Computed values

Crystal, Space group, Case, Method, Remark, Average DOS within approximately ±0.4 eV of the Fermi level [states/eV per atom]
breithauptite (NiSb), P63/mmc, -, r2SCAN, -, 0.482
NbW4, I4/mmm, "V_W^× defect (next to 8 W), simulation box of 25 atoms", SCAN, -, 0.542
C49 ZrSi2, -, "Sn_Si defect (next to 4 Si and 4 Zr), biaxial ε∥ = +1.2% on (001), doping level 1/20", LDA, -, 0.260
MoReS4, Pmma, -, LDA, -, 0.411
Be4NiSi, F-43m, "Be_Si^× defect, simulation box of 24 atoms", PBE, "doubtful: the average over energy may be far from the value at the Fermi level itself, and can even change the other way", 0.239
ZrTa2C3, P-3m1, -, AM05, -, 0.281
PtCoO2 delafossite, -, -, revPBE, -, 0.217
TaPbS2, P6_3/mmc, "Bi_Pb defect, 1 out of 8", r2SCAN, -, 0.285
PdTaNbS6, Cm, "Nb_i^× defect, simulation box of 27 atoms", PBE+D3(BJ), -, 0.311
TaNbWSi6, P2, "Ge_Si defect (next to 1 Nb, 9 Si, 1 Ta and 3 W), 1 out of 24", r2SCAN, -, 0.276
C14 Be2Mo, P63/mmc, "neutral Mo vacancy, 36-atom cell", r2SCAN, -, 0.282
ordered PtS0.25Se1.75, Pm, -, r2SCAN+rVV10, -, 0.201
SrMg2, P6_3/mmc, "V_Mg^× defect (site 1 of 2), simulation box of 36 atoms", LDA, -, 0.723
SrAlSi, P-6m2, "Sb_Si defect, 1 out of 8", r2SCAN, -, 0.388
SrCuP, P6_3/mmc, "V_Cu^× defect, simulation box of 24 atoms", PBE, -, 0.179
rocksalt NbC, Fm-3m, "Si_C defect, doped with 25% silicon", r2SCAN, -, 0.425